DFT results

crystal  method  remark  thermochemical threshold E_th(0 K) [eV]
electron-impact ion-pair formation from gas-phase FeH(CO)2 giving Fe(CO)2⁺ and H⁻  ωB97M-V//ωB97X-D3(BJ)  not checked against measurements; a ground state's spin is unsure  8.00
gas-phase dissociative electron attachment e⁻ + AlH(tBu) → Al(tBu) + H⁻  B2GP-PLYP-D3(BJ)//ωB97X-D3(BJ)  not checked against measurements  1.45